B2GP-PLYP-D3(BJ)//ωB97X-D3(BJ) run on gas-phase dissociative electron attachment e⁻ + Te(NMe2)(OH) → Te(NMe2) + OH⁻ (remark: not checked against measurements) finished: thermodynamic threshold energy at 0 K = 0.93 eV